Calculated properties

crystal; theory; D(E) averaged from about 0.2 eV below to about 0.2 eV above EF [states/eV per atom]
TiSi2-type titanium digermanide; DFT (PBE); 0.371